Computed values

compound; symmetry; theory; remark; ΔH_mix relative to In2PAs (P-4m2) and Ga2PAs (P-4m2) [meV/atom]
orthorhombic ordered In0.5Ga0.5P0.5As0.5; I2_12_12_1; PBE+D3(BJ); doubtful: it includes the strain energy of another functional's geometry; 7.328
orthorhombic ordered In0.25Ga0.75P0.5As0.5; Fmm2; PBE+D3(BJ); doubtful: it includes the strain energy of another functional's geometry; 9.311